DFT results

[HSE] trigonal RuRh (P-3m1, No. 164), (10-10) face, 9.3-Å-thick slab: calculated bandgap = 0.00 eV
[PBEsol+DMFT] tetragonal Ca₂CuN₂ (I4/mmm, No. 139), neutral Cu-on-Ca antisite defect (CuCa), periodic cell with 25 atoms: maximum long-time d-shell magnetic moment in the paramagnetic phase = 0.003 Bohr magnetons, largest instantaneous d-shell magnetic moment = 0.373 Bohr magnetons
[GGA-PBEsol] monoclinic Ga₄SiO₈ (C2/m, No. 12), (110) face, 8.5-Å-thick slab: electron affinity = 5.24 eV
[HSEsol] triclinic LaSeO₃F (P-1, No. 2), (100) face, 9.2-Å-thick slab: calculated bandgap = 5.82 eV
[MVS] monoclinic MgGaAs (C2, No. 5), (100) face, 14.8-Å-thick slab: ionization potential = 4.77 eV
[HSEsol] monoclinic Co₂PtNi₂ (C2/m, No. 12), (001) face, 12.1-Å-thick slab (remark: doubtful: the run may have ended in a false, metastable or unconverged electronic or spin state): electronic DOS in a window of about ±0.2 eV centered on the Fermi energy = 0.267 states/eV per atom, degree of spin polarisation around EF = -23.45 %, maximum local spin moment = 2.454 Bohr magnetons
[GGA-PBEsol] tetragonal MnAg₃Se₄ (I-42m, No. 121): electronic DOS in a window of about ±0.4 eV centered on the Fermi energy = 0.474 states/eV per atom, degree of spin polarisation around EF = 52.92 %, maximum local spin moment = 2.374 Bohr magnetons
[DFT-LDA] wurtzite-derived Zn₂PN₃, Ni-for-P substitution (NiP), Ni doping level: 25%: net spin magnetisation per cell = 0.999 Bohr magnetons, maximum local spin moment = 0.501 Bohr magnetons
[BEEF-vdW] tetragonal Nb₂Ru₃Al (P4/mmm, No. 123): electronic DOS in a window of about ±0.2 eV centered on the Fermi energy = 0.871 states/eV per atom
[GGA-PBEsol] Y2GeO5 (C2/c), Si substituting for O (site 5 of 5), 1 in 20: calculated max. energy gap near EF = 1.710 eV, calculated electronic gap between occupied and empty levels = 0.901 eV
[r²SCAN] In7P5Sb2 (R3m), neutral In vacancy (site 2 of 7), 42-atom cell, from the pure elements (remark: doubtful): E_f = 4.17 eV
[r²SCAN] monoclinic La₂FeAlO₆ (C2/m, No. 12) (remark: not the ground state): maximum local spin moment = 4.042 Bohr magnetons